Crystal  Symmetry  System  Theory  Remark  Result
V₂HfN₃  P2₁/m  -  HSEsol  -  density of states N(E) averaged over approximately E_F ± 0.4 eV 0.124 states/eV per atom
PbSnPd₆In₄  C2/m  -  HISS  -  density of states N(E) averaged over approximately E_F ± 0.4 eV 0.221 states/eV per atom
Sb₃S₃O  P6₃/m  -  MS2  doubtful  density of states N(E) averaged over approximately E_F ± 0.4 eV 0.270 states/eV per atom
Ni₇Ge₂Si₂  P3m1  -  r2SCAN  -  density of states N(E) averaged over approximately E_F ± 0.4 eV 0.502 states/eV per atom
Ir₂Ni₂GeSi  P4/mmm  -  r2SCAN  -  density of states N(E) averaged over approximately E_F ± 0.4 eV 0.618 states/eV per atom
C₆H₈As₈S₈  C2/m  at 3 GPa  HSE06+D3(BJ)  doubtful: the cells may differ in a second way, such as a distortion that only some of them made, so their differences needn't come from the stated change  density of states N(E) averaged over approximately E_F ± 0.4 eV 0.227 states/eV per atom
In₂SnGeGa₂Se₆  Amm2  -  r2SCAN  -  density of states N(E) averaged over approximately E_F ± 0.4 eV 0.343 states/eV per atom
RuFeO₄  Imm2  -  r2SCAN  doubtful: the cell isn't fully relaxed  density of states N(E) averaged over approximately E_F ± 0.4 eV 0.336 states/eV per atom; spin polarization ratio near the Fermi energy 3.22 %; largest single-site spin moment (m_max) 3.720 Bohr magnetons
BaCaRu2O6  Pmn21  at 7.5 GPa  MGGAC  -  density of states N(E) averaged over approximately E_F ± 0.4 eV 0.798 states/eV per atom
CuCo  P-3m1  -  HSE06  -  density of states N(E) averaged over approximately E_F ± 0.4 eV 0.334 states/eV per atom; spin polarization ratio near the Fermi energy -24.86 %; C11 104.4 GPa; C12 199.9 GPa; C13 51.11 GPa; C33 257.1 GPa
TaZrSrBaO₆  P4/nmm  -  PBEsol  -  density of states N(E) averaged over approximately E_F ± 0.4 eV 0.189 states/eV per atom
Cr₅B₃  I4/mcm  applied [001]–[100] shear of +2.25%  PBEsol  -  density of states N(E) averaged over approximately E_F ± 0.4 eV 0.797 states/eV per atom; E(ε) − E(0) 3.190 meV atom⁻¹; shearing stress (τ) 5.052 GPa